DFT results

Calculations on a substitutional fluorine impurity (F_O) in amorphous In-Ga-Zn-O of composition In:Ga:Zn = 10:1:1 (net charge +1, threefold-coordinated fluoride, F–Zn distance 2.00 Å, F–In distances 2.21 and 2.45 Å) with r2SCAN (remark: a learned potential made the glass) yield a highest defect-mode frequency in the harmonic, fixed-host approximation of 419 1/cm and a net Bader charge of that fluorine atom of -0.81 e.
With r2SCAN, we obtain for oxygen interstitial (O_i) in low-density amorphous InGaZnO4, density 5.53 g/cc (charge -2, as an oxide ion, with O bonded to Zn at 1.92 Å, In at 2.05 Å, In at 2.18 Å) (remark: a learned potential made the glass) a highest defect-mode frequency in the harmonic, fixed-host approximation of 557 1/cm and a net Bader charge of that oxygen atom of -1.28 e.
Calculations on interstitial O in non-crystalline In-Zn oxide of metal ratio In:Zn = 1:2 (charge -2, as an oxide ion, with O bonded to Zn at 2.01 Å, Zn at 2.02 Å, In at 2.16 Å, In at 2.21 Å) with r2SCAN (remark: a learned potential made the glass) yield a highest defect-mode frequency in the harmonic, fixed-host approximation of 551 1/cm and a net Bader charge of that oxygen atom of -1.30 e.